First-principles data

MgTiO3 in C2/m, +1% biaxial strain in the (001) plane | rSCAN | reciprocal of the direction-averaged inverse hole effective mass 2.462 m_0
In<sub>2</sub>GeSiO<sub>7</sub> in Cm | PBE (remark: doubtful) | reciprocal of the direction-averaged inverse hole effective mass 1.732 m_0
ordered SrZr<sub>0.5</sub>Ti<sub>0.5</sub>O<sub>3</sub> in P4/mmm | LDA (remark: doubtful) | reciprocal of the direction-averaged inverse hole effective mass 1.231 m_0
GeZr<sub>2</sub>O<sub>6</sub> in C2 | mBJ (remark: doubtful) | reciprocal of the direction-averaged inverse hole effective mass 4.359 m_0
ordered Cd<sub>0.5</sub>Mg<sub>0.5</sub>SnO<sub>3</sub> in R3, +1.2% (11-20) biaxial strain | r2SCAN+D3(BJ) | reciprocal of the direction-averaged inverse hole effective mass 2.292 m_0
ordered Ba<sub>0.5</sub>Sr<sub>0.5</sub>TiO<sub>3</sub> in Pm | PBE (remark: doubtful) | reciprocal of the direction-averaged inverse hole effective mass 1.473 m_0
MgSnS2 in P4mm | rev-vdW-DF2 | reciprocal of the direction-averaged inverse hole effective mass 0.730 m_0
AlFe<sub>2</sub>BiO<sub>6</sub> in R3, -3% (0001) biaxial strain | PBE | reciprocal of the direction-averaged inverse hole effective mass 2.112 m_0 | largest local magnetic moment (spin contribution) 3.413 Bohr magnetons | ΔE vs. the undeformed cell 18.59 meV/atom | ⟨σ<sub>∥</sub>⟩ (tension positive) -8.808 GPa
Si<sub>2</sub>GeO<sub>6</sub> in C2 | vdW-DF-C09 (remark: doubtful) | reciprocal of the direction-averaged inverse hole effective mass 3.613 m_0
Sc<sub>2</sub>Ge<sub>2</sub>Te<sub>5</sub> in P-3m1, -3% (0001) biaxial strain | LDA | reciprocal of the direction-averaged inverse hole effective mass 0.369 m_0 | ΔE vs. the undeformed cell 15.61 meV/atom | ⟨σ<sub>∥</sub>⟩ (tension positive) -3.207 GPa
Ba2ZrPbO6 in Fm-3m, -3% biaxial strain in the (001) plane, other dimensions held | r2SCAN+rVV10 (remark: doubtful) | reciprocal of the direction-averaged inverse hole effective mass 1.216 m_0
ordered MgS<sub>0.8</sub>Se<sub>0.2</sub> in Cm | r²SCAN (remark: doubtful) | reciprocal of the direction-averaged inverse hole effective mass 0.987 m_0
zirconium(IV) bromide in P2/c, +1.5% (001) biaxial strain | LDA (remark: doubtful) | reciprocal of the direction-averaged inverse hole effective mass 0.844 m_0
In4GaAl2P7 in R3m | SCAN (remark: doubtful: the cell isn't fully relaxed) | reciprocal of the direction-averaged inverse hole effective mass 0.258 m_0
ordered Na<sub>0.75</sub>Li<sub>0.25</sub>S in P-3m1, -2.4% (0001) biaxial strain | PBE | reciprocal of the direction-averaged inverse hole effective mass 1.525 m_0
NiNa<sub>2</sub>F<sub>6</sub> in Fm-3m | PW91 (remark: doubtful) | reciprocal of the direction-averaged inverse hole effective mass 5.131 m_0
ordered InP<sub>0.375</sub>As<sub>0.625</sub> in Pm, Pm ordered phase, 46% dissimilar pairs | r²SCAN | reciprocal of the direction-averaged inverse hole effective mass 0.080 m_0 | energy relative to the Amm2 ordering with 42% unlike pairs -0.512 meV/atom
ordered Sn<sub>0.75</sub>Ge<sub>0.75</sub>Si<sub>1.5</sub>N<sub>4</sub> in P1 | r²SCAN (remark: doubtful) | reciprocal of the direction-averaged inverse hole effective mass 1.746 m_0
In<sub>3</sub>B<sub>2</sub>N<sub>5</sub> in R3m | PBE | reciprocal of the direction-averaged inverse hole effective mass 0.205 m_0
Te<sub>3</sub>MoO<sub>12</sub> in R-3 | optB88-vdW (remark: doubtful) | reciprocal of the direction-averaged inverse hole effective mass 2.052 m_0
NbTiBaLiO<sub>6</sub> in F-43m | WC (remark: doubtful) | reciprocal of the direction-averaged inverse hole effective mass 1.429 m_0
defect chalcopyrite zinc selenogallate, shear strain of +1.5% between the [110] and [001] directions | PBEsol | reciprocal of the direction-averaged inverse hole effective mass 0.267 m_0 | ΔE vs. the undeformed cell 0.596 meV/atom | stress in shear 0.540 GPa
CuAu-ordered Ga<sub>0.5</sub>Al<sub>0.5</sub>As, -1.5% [100] uniaxial strain | r2SCAN+D4 | reciprocal of the direction-averaged inverse hole effective mass 0.201 m_0 | ΔE vs. the undeformed cell 1.987 meV/atom | uniaxial normal stress (compression negative) -1.893 GPa
BaCaPI in Pmm2 | r²SCAN | reciprocal of the direction-averaged inverse hole effective mass 1.210 m_0